DFT results

| Formula | Symmetry | Functional | Average second-order on-site IFC of Fe atoms [N/m] | Average second-order on-site IFC of Sb atoms [N/m] | Average second-order on-site IFC of O atoms [N/m] |
|---|---|---|---|---|---|
| FeSb2O6 | P42/mnm | r²SCAN+U | 190 | 537 | 238 |